First-principles data

NaCu4Sb [No. 216]
functional: PBEsol
ρ_calc: 7.58 g/cm3
electronic density of states at the Fermi level N(EF): 0.08 per eV per atom

Mo3AlB8 [P6/mmm]
functional: r²SCAN
volume per atom: 8.6 Å3/atom

Na7GdBe8AlO4(AsO4)7 [No. 5]
functional: r²SCAN
modulus of rigidity (G): 40 GPa
Young's modulus (Y): 100 GPa

Er2Pd2O7 pyrochlore, (110) face
functional: r²SCAN
remark: 4f levels left out
ionisation energy: 3.94 eV

CrO(PO4) [No. 62], ion: H, by: interstitial, directions: 3
functional: a learned potential (on structures that it relaxed and DFT didn't)
ML-potential 3D percolation barrier for interstitial H migration: 0.96 eV

CuCdGeO4 [No. 74]
functional: HSE06
computed bandgap energy: 2.70 eV

Rb2GeBr4 [No. 62]
functional: r²SCAN
formation energy ΔEcp relative to the most competing phases: 15 meV atom⁻¹

Hf2NbC3 [No. 164]
functional: r²SCAN
ρ_calc: 11.18 g/cm3
formation energy ΔEcp relative to the most competing phases: 0 meV atom⁻¹
atomization energy per atom: 7.95 eV/atom
electronic density of states at the Fermi level N(EF): 0.25 per eV per atom